Simulation summary

1. bare noncrystalline HfO₂, reaction HfCp(NMe2)3 → Hf(C5H5)(NMe2)2* + NMe2* (HfCp(NMe2)3 = (cyclopentadienyl)tris(dimethylamido)hafnium), lateral cell area: 1.19 nm²: optB88-vdW//r²SCAN+rVV10 (remark: not checked against measurements; one patch of a glass that a learned potential made) reaction energy from the separated reactants to the adsorbed products, with the surface annealed -3.95 eV